Simulation summary

Task: estimate the HSE06 result for ordered CaMgSi₀.₇₅Ge₀.₂₅ (space group No. 107).
Answer: ΔH_mix relative to CaMgGe (P4/nmm) and CaMgSi (P4/nmm) 0.118 meV per atom